First-principles data

## Sc₂W₂C₃ (C2/m)
r2SCAN meta-GGA results
number of electrons in occupied 3d states per Sc atom: 1.8
centroid of the occupied Sc 3d PDOS (EF = 0): -2.83 eV
number of electrons in occupied 5d states per W atom: 4.7
centroid of the occupied W 5d PDOS (EF = 0): -3.62 eV
number of electrons in occupied 2p states per C atom: 3.3
centroid of the occupied C 2p PDOS (EF = 0): -4.03 eV

## Cs2GeS3 (C2/m)
r2SCAN+rVV10 shifted to the HSE06 gap results
RI (long-wavelength limit): 1.96
high-frequency dielectric constant ε∞: 3.82
589 nm refractive index: 2.02
birefringence in the long-wavelength limit: 0.114
birefringence value (Δn) at λ = 589 nm: 0.135
Abbe coefficient: 21